DFT results

formula & space group & case & method & result \\
\hline
wurtzite GaN & P63mc & Ca on Ga's site next to interstitial F, charge -1, C1 symmetry, local vibrational mode: the 7th highest of 9, in a phonon gap & r2SCAN & fractional contribution of the defect's fluorine atom to the kinetic energy of the mode 0.64; fraction of the mode's kinetic energy on one N atom 2.36 Å from the defect F atom 0.11; squared amplitude of the normalized mass-weighted eigenvector on a Ca atom 2.18 Å from the defect F 0.07; angle between the c axis and the displacement of the defect F atom 58 deg \\
diamond-cubic Ge & - & pair made of silicon at a substitutional site and silicon at a substitutional site, at the measured lattice, charge 0, D3d symmetry, local vibrational mode: the highest of 3, shared by the defect's Si and Si & r2SCAN & fraction of the mode's kinetic energy on the other of the two defect Si atoms 0.49; fractional contribution of one of the defect's two silicon atoms to the kinetic energy of the mode 0.48; vibration angle from a ⟨111⟩ direction for the other defect Si atom 0 deg \\
β-SiC & - & pair made of oxygen incorporated on the carbon sublattice and boron incorporated on the silicon sublattice, 3C polytype, charge +1, C3v symmetry, local vibrational mode: the only one, mostly of atoms other than the defect's B and O, 2-fold degenerate, in a phonon gap & r2SCAN & fraction of the mode's kinetic energy on a C atom 1.64 Å from the defect's B atom (largest fraction among 3 such atoms) 0.20; 2nd highest kinetic energy distribution (KED) fraction among the 3 carbon atoms 1.64 Å from the defect's boron 0.20; mode KE fraction on one C at 1.64 Å from defect B (3rd highest of 3 values) 0.20; fractional contribution of the defect's boron atom to the kinetic energy of the mode 0.05 \\
cubic Y2O3 & - & pair made of an oxygen self-interstitial and hafnium incorporated on the yttrium sublattice, charge -2, C1 symmetry, local vibrational mode: the highest of 3, mainly a stretch of Hf-O & r2SCAN & normalised kinetic energy distribution (KED) weight in the mode for a neighbouring O atom 2.53 Å away from the defect's O 0.32; fractional contribution of the defect's oxygen atom to the kinetic energy of the mode 0.31; normalised kinetic energy distribution (KED) weight in the mode for a neighbouring O atom 2.58 Å away from the defect's O 0.15; normalised kinetic energy distribution (KED) weight in the mode for a neighbouring O atom 2.50 Å away from the defect's O 0.05; angle of the mode eigenvector to a ⟨111⟩ axis at the defect's oxygen atom 8 deg \\
cubic GaAs & - & pair made of a gallium monovacancy and boron incorporated on the gallium sublattice, charge -1, Cs symmetry, local vibrational mode: the highest of 3, mainly a stretch of As-B & r2SCAN & fractional contribution of the defect's boron atom to the kinetic energy of the mode 0.94; fraction of the mode's kinetic energy on one As atom 2.14 Å from the defect B atom 0.04; angle of the mode eigenvector to a ⟨111⟩ axis at the defect's boron atom 14 deg \\